We ran PBEsol on Ag<sub>4</sub>AlIn<sub>3</sub>Se<sub>8</sub> (C2) and found that its energy of mixing from AgInSe2 and AgAlSe2 in the I-42d structure is 4.124 meV/atom.